First-principles data

r2SCAN meta-GGA gives SrTiTeO6 (#149) (T/K = 300) an a-axis κph within one 100 nm crystallite of 5.0 W/(m·K), a lattice thermal conductivity along the b axis within a single 100 nm grain of 5.0 W/(m·K) and a κL along c in a single 100 nm grain of 2.7 W/(m·K).

r2SCAN+rVV10 gives InSnSe (#164) (T/K = 600) (remark: metallic, and in good metals electrons carry most of the heat; the lattice part leaves out scattering by electrons, so may be too high) an a-axis κph within one 100 nm crystallite of 1.9 W/(m·K), a lattice thermal conductivity along the b axis within a single 100 nm grain of 1.9 W/(m·K) and a κL along c in a single 100 nm grain of 0.38 W/(m·K).